Simulation summary

formula	space group	system	functional	remark	formation energy [eV per atom]
Mn2Co8AlIn5	P2/m	-	GGA-PBEsol	-	0.0
HfTiS2Se2	C2/m	sheet, 1 layer	PET-OMAD-S (machine-learned potential)	doubtful: it includes the strain energy of another functional's geometry	-1.3
ZrTaCSn	P-3m1	-	r2SCAN meta-GGA	-	-0.7
ZnSeF	C2	-	SevenNet-l3i5 (machine-learned potential)	-	-1.3
HfPtGa6	R-3m	-	HSE06 hybrid DFT	-	-0.4
Ag2In	Cmcm	-	HSE06 hybrid DFT	doubtful: it includes the strain energy of another functional's geometry	-0.1
Mg2Cd3S3Se2	Imm2	-	r²SCAN+SOC	doubtful: it includes the strain energy of another functional's geometry	-1.1
Fe2Co3Ni3B4	Amm2	-	MACE-MPA-0 (machine-learned potential)	-	-0.3
In2PSb	I-42d	-	DFT-LDA	-	-0.1
Cs4Li4SeS3	Cm	-	WC	doubtful: it includes the strain energy of another functional's geometry	-1.2
SnGeSe3	P21/c	-	PET-OMAD-S (machine-learned potential)	doubtful: it includes the strain energy of another functional's geometry	-0.3
Hf2NbCN2	I4mm	-	r²SCAN+D3(BJ)-ATM+SOC	doubtful: it includes the strain energy of another functional's geometry	-1.5
Nb4C2SiGe	P-6m2	-	GGA-PBEsol	-	-0.6
In3GaSe4	Pm-3m	-	MACE-MPA-0 (machine-learned potential)	-	-0.4
Sc2ZrCo3	P4/mmm	-	SevenNet-0 (machine-learned potential)	-	-0.4
ScCuSnSe2Te	Cmcm	-	PET-OMat-S (machine-learned potential)	-	-0.8